DFT results

| Formula | Functional | Remark | Δ_rE for separately adsorbed species [eV] |
|---|---|---|---|
| the reaction SiH3OH* → SiH3* + OH* on Mo(111) | r2SCAN+rVV10//rev-vdW-DF2 | not checked against measurements | -1.64 |
| surface reaction CH3C(O)CHC(CH2)O(ads) + O(ads) → CH2C(O)CHC(CH2)O(ads) + OH(ads) on Ru(10-15) | r2SCAN+rVV10//rev-vdW-DF2 | not checked against measurements | -0.35 |